Computed values

## RbYOS (space group Pmm2, #25), point defect P(S), on 1 of 8 sublattice sites
PBEsol results
net spin magnetic moment per cell: 0.999 Bohr magnetons
maximum local spin moment: 0.296 Bohr magnetons

## Nb3TiN4 (space group P-6m2), C substituting for N (next to 6 Nb), 25% C
r2SCAN results
electronic density of states near the Fermi level (within about 0.4 eV): 0.508 states/eV per atom

## (010) WTa2 surface (space group Fmmm, #69), 9.2 Å thick film
PET-OMAD-S (machine-learned potential) results
E_surf: 2.80 J/m²

## Ba2ZrTaO6 (space group Fm-3m)
PBEsol results
mean atomic volume: 14.0 Å³/atom

## Ta3WN4 (space group P-6m2, #187), point defect Bi(Ta) (site 2 of 2), on 1 of 12 sublattice sites
r2SCAN results
substitutional energy: 6.90 eV

## ordered Mg0.2Zn0.8Se0.2Te0.8 (space group Imm2, #44)
PBE results
remark: without LO-TO splitting
maximum zone-center phonon frequency (no LO-TO splitting): 291 cm-1

## Si2GeO6 (space group C2, #5)
r2SCAN results
frequency of the highest optical mode at Γ in the computed cell: 1121 cm-1
mixing enthalpy with respect to P3221 SiO2 and P3221 GeO2: 9.291 meV atom⁻¹

## C49 HfSi2 (space group Cmcm)
TPSS results
electronic density of states near the Fermi level (within about 0.4 eV): 0.276 states/eV per atom